Simulation summary

With DD-PBE0 on HSE06 geometries, we obtain for Ga on As's site next to Ga on As's site in zinc-blende GaAs in F-43m (charge -1, spin 1/2, about C1 symmetry, nucleus: Ga with 4 Ga at 2.39 to 2.55 Å, part of the defect and with the most spin) (remark: sensitive to the k-mesh; rough, as it's sensitive to the k-mesh; the isotropic part lacks core polarization) an isotropic ⁶⁹Ga hyperfine coupling a of -48.3 MHz and an axial ⁶⁹Ga hyperfine coupling b (A∥ = a + 2b) of 59.1 MHz.

Calculations on the complex formed by a fluorine interstitial defect and a manganese substitutional on gallium in wurtzite GaN in P6_3mc, No. 186 (charge -1, spin 2, about Cs symmetry, nucleus: Ga with 4 N at 1.89 to 1.96 Å, 3.23 Å from the atom with the most spin, mean of 2 alike) with PBEsol on HSE06 geometries (remark: the isotropic part lacks core polarization) yield an isotropic ⁶⁹Ga hyperfine coupling a of 12.3 MHz and an axial ⁶⁹Ga hyperfine coupling b (A∥ = a + 2b) of 0.82 MHz.